First-principles data

rev-vdW-DF2 predicts that Pt(acac)2 on Pt(111) (acac: acetylacetonate) has a shortest adsorbate-surface Pt-Pt bond length of 2.87 Å, a shortest interfacial C–Pt bond, adsorbate C to surface Pt of 2.24 Å, a length of the longest C-C bond within the adsorbed species of 1.50 Å, a longest Pt-O bond length in the adsorbate of 2.00 Å and a r(C–O) within the adsorbate of 1.27 Å.
DFT (PBEsol) gives the band of the Ge-H stretch of GeH bonded to three Ge (4 modes per cell) on Ge(100)-(2×1), with one SH and one H on each dimer, and every SH on the same side of the row (1.3 nm² cell) a harmonic freq. (intensity-weighted avg.) of 2010 1/cm.
B2GP-PLYP-D3(BJ)//ωB97X-D3(BJ) predicts that gaseous GaCl3(py) (name: trichloro(pyridine)gallium) (remark: not checked against measurements) has an IP_vert of 10.69 eV, an adiabatic ionisation potential (AIP) of 9.71 eV, an E(neutral) − E(anion) with both at the neutral equilibrium geometry of 0.73 eV, an EA (adiabatic) of 1.24 eV and a VDE (anion) of 1.54 eV.
HSE06 on r2SCAN geometries gives an O atom (bonded to 2 In and 2 Zn; 2.87 Å from the defect) at interstitial H (charge -1; as H on metal; nearest metals Zn at 1.6 Å, Zn at 1.8 Å, Zn at 2.3 Å, Zn at 3.1 Å and In at 3.3 Å) in amorphous In-Zn oxide (In:Zn = 1:2) (remark: such values missed their lab check; a learned potential made the glass; usually not the lowest form at this charge; includes a lasting rearrangement of the glass) a ¹⁷O QCC (C_Q) of 4.06 MHz.
transition-state theory on HSE06-D3(BJ)//r2SCAN+rVV10 predicts that the reaction H* + H* → H2(g) (recombinative desorption) at the two atoms of one dimer (Si-H and Si-H) on H-covered Si(001)-2×1, with one Sb atom just under the site (2.36 nm² cell) (remark: r2SCAN+rVV10 missed its lab check on barriers; its electronic state is in doubt) has a common logarithm of the reaction rate constant over the barrier (s⁻¹) at T = 400 °C of -1.9, a common logarithm of the reaction rate constant over the barrier (s⁻¹) at T = 600 °C of 1.7, a common logarithm of the reaction rate constant over the barrier (s⁻¹) at T = 800 °C of 4.0 and a common logarithm of the reaction rate constant over the barrier (s⁻¹) at T = 1000 °C of 5.6.
ωB97X-D3(BJ) predicts that gaseous GeCl(OEt)⁻ (doublet, anion of: chloro(ethoxo)germanium) has a net atomic charge of germanium in the Hirshfeld scheme of -0.18 e, a net atomic charge of chlorine in the Hirshfeld scheme of -0.41 e, a Hirshfeld group charge q(OEt) of -0.41 e, a Hirshfeld atomic spin population of germanium of 0.84, a Hirshfeld atomic spin population of chlorine of 0.06 and a Hirshfeld spin population on the ethoxy ligand of 0.09.
rev-vdW-DF2//r2SCAN+rVV10 gives the etch step (*O)3Si(SH) + HCl(g) → (*O)2SiCl(SH) + *OH (HCl breaking the Si-O back bond) on α-cristobalite SiO2(101) with 4.9 single silanols per nm² (1.63 nm² cell) (remark: r2SCAN+rVV10 missed its lab check on barriers) a barrier height ΔE‡ above the adsorbed pre-reaction complex of 1.64 eV, a relative TS energy (separated reactants = 0) of 1.28 eV and an activation energy of the reverse reaction of 0.33 eV.
transition-state theory on HSE06-D3(BJ)//r2SCAN+rVV10 gives the reaction WF6 → WF5* + F* (opening one of the surface's Si-N bonds) on a-Si3N4 surface bearing 4.3 NH2 groups and 4.3 NH groups per nm² (supercell area 1.16 nm², p_gas = 10 Pa) (remark: r2SCAN+rVV10 missed its lab check on sticking probabilities; a higher saddle may lie on the way; an unconfirmed saddle; its edge-sharing tetrahedra may be unusually reactive; one patch of a glass that a learned potential made; the adsorbed molecule has a nearly broken bond; the slab has a lower form; with estimated vibrations) an Arrhenius activation energy Ea with the adsorbed state as initial state, T = 250 °C of 0.76 eV, a log10(k/s⁻¹) from the adsorbed state at 250 °C of 8.6 and a log10 of forward reaction events per site per second at 250 °C, disregarding the reverse reaction of 4.0.
B2GP-PLYP-D3(BJ)//ωB97X-D3(BJ) gives gaseous MnI(CO)5 (name: pentacarbonyliodomanganese) (remark: not checked against measurements; the double hybrid and the other functionals disagree; spin-contaminated; probably a little low, as the bonds to iodine come out too short) an E(neutral) − E(anion) with both at the neutral equilibrium geometry of -0.26 eV.
HSE06 on r2SCAN geometries gives an O atom (bonded to 2 In, 1 Ga and 1 Zn; 2.51 Å from the defect) at an O vacancy (charge 0; the missing O was bonded to 2 Ga and 1 Zn; nearest metals Ga at 1.4 Å, Ga at 1.5 Å, Zn at 2.1 Å, Ga at 2.8 Å and Ga at 3.7 Å) in a-InGaZnO (In:Ga:Zn = 2:1:1) (remark: such values missed their lab check; a learned potential made the glass) a ¹⁷O QCC (C_Q) of 4.23 MHz.
r2SCAN+rVV10 predicts that single Sc atom on unsupported 1H-phase WS2 monolayer with one W atom removed (remark: not checked against measurements; the atom falls into the opening, which then holds it; leaving the opening costs more) has a penetration barrier through the sheet from the landing site of 0.00 eV.
harmonic transition-state theory on r2SCAN+rVV10//rev-vdW-DF2 predicts that surface decomposition of CH3CH2CH2* to CH3CHCH2* + H* on the Al termination of Al3Ta(110) (remark: the same calculation in rev-vdW-DF2 missed its lab check on barriers) has a log10 k_fwd (s⁻¹) at 200 °C of 2.1, a log10 k_fwd (s⁻¹) at 300 °C of 4.1, a log10 k_fwd (s⁻¹) at 400 °C of 5.4 and a log10 of the reverse rate coefficient in s⁻¹ per surface site at 300 °C, for unit coverages of the reacting species of 11.2.
a collision-limit estimate on r2SCAN-D4//PBE0-D3(BJ) gives the gas-phase reaction AlH2(NEt2) → AlH2 + NEt2 (remark: not checked against measurements) a common logarithm of an upper bound on the high-pressure-limit rate constant in s⁻¹ at 200 °C of -21.1, a common logarithm of an upper bound on the high-pressure-limit rate constant in s⁻¹ at 300 °C of -14.1 and a common logarithm of an upper bound on the high-pressure-limit rate constant in s⁻¹ at 400 °C of -9.3.
HSE06 hybrid DFT gives Mo(Nb) in ferroelectric lithium metaniobate (space group R3c, rhombohedral) (remark: a charge may not be stable) an E_ZPL (hole capture, initial charge 0) of 3.56 eV, a reorganisation energy λ for hole capture by a centre of charge 0 of 1.20 eV, a mean energy of the phonons coupled to hole capture by a centre of charge 0 of 84 meV, a Huang–Rhys factor S (lower bound, hole capture, q = 0) of 14.3, a classical barrier ΔEb for non-radiative hole capture in the 0 charge state of 1.16 eV and a photoluminescence peak energy for radiative recombination of a valence-band hole with the defect in charge state 0 of 2.36 eV.
DFT-LDA predicts that AlN (wurtzite), Si content 6.25% of cation sites, compensating cation vacancies 2.08% of cation sites ((0001) film, -2% biaxial strain, one Al44Si3N48 SQS, single-domain) (remark: the same calculation in r2SCAN+rVV10 missed its lab check) has a piezoelectric strain coefficient d33,f of a clamped thin film, normal to the film plane of 3.13 pm/V.
r2SCAN meta-GGA predicts that an O atom (bonded to 4 Zn; 2.65 Å from the defect) at interstitial H (charge +1; as a hydroxyl; nearest metals Zn at 2.5 Å, Zn at 2.5 Å, Zn at 2.6 Å, Zn at 2.7 Å and Zn at 2.8 Å) in amorphous oxide of In and Zn in the atomic ratio 1:5 (remark: not checked against measurements; a learned potential made the glass; includes a lasting rearrangement of the glass; without the cell's charged background, about 0.2 eV higher per unit of positive charge; with the core hole its sign may differ) has an initial-state O 1s binding energy relative to the average for oxygen in the defect-free film of 0.32 eV and an initial-state contribution to the O 1s binding energy shift, referenced to the same atom with no defect present of 0.31 eV.